Compound  Symmetry  Functional  Result
NaIrF6  R-3  r2SCAN meta-GGA  formation enthalpy -2.08 eV per atom
Y2CaK2Se5  P2/m  r2SCAN+rVV10  formation enthalpy -2.09 eV per atom
Mn3Rb4F12  Cmmm  r2SCAN+U  formation enthalpy -3.01 eV per atom
MoNaO2  R-3m  r2SCAN+U  calculated band gap 3.53 eV